First-principles data

With r2SCAN+U+rVV10, we obtain for tetragonal Fr2CrBr4 (#139) a Fermi-level density of states of 0.10 per eV per atom.
Calculations on monoclinic AgBrCl (#8) with r2SCAN+rVV10 yield a Fermi-level density of states of 0.23 per eV per atom.
Calculations on Y11Ir5O28 (P1) with r²SCAN yield a Fermi-level density of states of 0.12 per eV per atom.
Calculations on Ni3Cu3Al2 (Pmmm) with r²SCAN yield a Fermi-level density of states of 0.30 per eV per atom.
Calculations on tetragonal Y2NiPt4Al3 (#115) with r²SCAN yield a Fermi-level density of states of 0.50 per eV per atom.
With r²SCAN, we obtain for U2Mn12P7 (P-6) a Fermi-level density of states of 0.70 per eV per atom.
With r²SCAN, we obtain for tetragonal Y4ZnS3 (#139) a Fermi-level density of states of 0.31 per eV per atom.
With r²SCAN, we obtain for IrPd5 (P-6m2) a Fermi-level density of states of 1.26 per eV per atom.